DFT results

With r²SCAN, we obtain for the (102) surface of ZnGa2SiN4 in I-4, #82 a surface energy of 2.13 J/m².
Calculations on the (111) surface of Hf4IrPt3Sn4 in P-43m, #215 with r²SCAN yield a surface energy of 1.73 J/m².
Calculations on the (103) surface of ScTi2N3 in Immm, #71 with r²SCAN yield a surface energy of 1.45 J/m².
Calculations on the (201) surface of BaMgAg4 in Cmmm with r²SCAN yield a surface energy of 0.67 J/m².